Computed values

compound, symmetry, theory, volume [Å³/atom]
Mg2SnSiAs4, I-4, DFT (PBEsol), 25.4
Ca2TiRuO6, P4/mmm, DFT (PBE), 11.8